DFT results

DFT-PBEsol gives Tl$_2$RbCsBrCl$_5$ (Imm2, no. 44) a lattice parameter along the a axis of 7.739 Å, a unit cell dimension b of 7.888 Å, a lattice parameter c of 11.36 Å, a ρ of 4.234 g/cm^3 and a mean nearest-neighbor separation of 2.839 Å.
DFT-PBEsol gives Ag$_2$AuIrLu$_4$ (R$\bar{3}$m, no. 166) (-3.6% [0001] uniaxial strain) a lattice parameter along the a axis of 4.914 Å, a lattice parameter c of 22.90 Å, a ρ of 13.57 g/cm^3, a mean nearest-neighbor separation of 2.822 Å, a shortest bond length from Ag to its first coordination sphere of 2.843 Å and a longest center-to-vertex distance in the Ag coordination polyhedron of 3.449 Å.
In the lab, AlCu (C2/m) shows a density of 5.31 g/cm³ (η). DFT-PBEsol gives eta2-AlCu (C2/m) a lattice parameter along the a axis of 11.97 Å, a unit cell dimension b of 4.072 Å, a lattice parameter c of 6.855 Å, a ρ of 5.480 g/cm^3, a mean nearest-neighbor separation of 2.450 Å and a conventional-cell β of 124.8 degrees.
DFT-PBEsol gives Mn$_2$LaNaO$_6$ (P4/mmm, no. 123) (FM ordering) a lattice parameter along the a axis of 3.746 Å, a lattice parameter c of 7.594 Å, a ρ of 5.732 g/cm^3 and a mean nearest-neighbor separation of 2.018 Å.